compound; symmetry; theory; result
La2ScNi9; R-3m; DFT (r2SCAN); "logarithmic volume derivative of the magnetic moment 2.98; bulk modulus under hydrostatic loading 129 GPa"
AgFeF₄; #53; r2SCAN+U; "nearest-neighbour bond length d(Fe–F) 1.88 Å; nearest-neighbour bond length d(Ag–F) 2.19 Å"
Na₄AgAuAs₂; #12; DFT (r2SCAN); "principal EFG component V_zz at the Na site -0.67 ×10²¹ V/m²; sodium electric field gradient (EFG) asymmetry parameter 0.06; abs(C_Q) for Na 1.68 MHz; position of the highest-frequency peak in the sodium NQR spectrum 0.838 MHz; principal EFG component V_zz at the Ag site -19.7 ×10²¹ V/m²; silver electric field gradient (EFG) asymmetry parameter 0.53"
NiRu₂PtAl₄; #166; DFT (r2SCAN); "avg. Bader charge (Ni) -1.26 e; avg. Bader charge (Ru) -2.28 e; avg. Bader charge (Pt) -2.53 e; avg. Bader charge (Al) 2.09 e"
TaPt₈Zn₂; #12; DFT (r2SCAN); "nearest-neighbour bond length d(Pt–Zn) 2.65 Å; nearest-neighbour bond length d(Ta–Pt) 2.73 Å"
LaPd6Al12; R-3m; DFT (r2SCAN); ρλ along the worst axis 27.9 ×10⁻¹⁶ Ω m²
TlPbBr₂Cl; #63; r2SCAN shifted to the HSE06 gap + SOC; "index of refraction for a-polarized light (589 nm) 2.49; real part of the refractive index for E ∥ b at 589 nm 2.40; refractive index n in the crystallographic c direction at λ = 589 nm 2.31"
RbSrRuO3; C2/m; DFT (r2SCAN); "effective electron mass in the b direction 0.41 m₀; m_e*[001] 9.3 m₀"
Nb10Sn3Ge3; Fmm2; DFT (r2SCAN); "ħω_p 2.62 eV; root mean square (RMS) electron velocity on the Fermi surface 3.15 ×10⁵ m/s; bulk resistivity × electron mean free path 24.5 ×10⁻¹⁶ Ω m²; ω_p,min 2.35 eV; largest principal plasma frequency 3.01 eV; resistivity × MFP along the best axis 20.5 ×10⁻¹⁶ Ω m²"
(NH₄)₂MgF₄; #14; hybrid DFT (HSE06); "calculated minimum direct energy gap 8.63 eV; calculated E_g (with SOC) 8.63 eV"
C3H6N2O; I41/a; r2SCAN+rVV10; stiffness matrix element C16 -0.4 GPa
K₃BiPu₃Se₈; #166; r2SCAN+rVV10; "abs(C_Q) for Bi 114 MHz; position of the highest-frequency peak in the bismuth NQR spectrum 19.1 MHz"